compound; symmetry; system; method; DOS near EF (about ±0.2 eV) [states/eV per atom]
Ni5Si2; Cccm; (110) surface, slab thickness = 10.0 Å; DFT (PBEsol); 0.708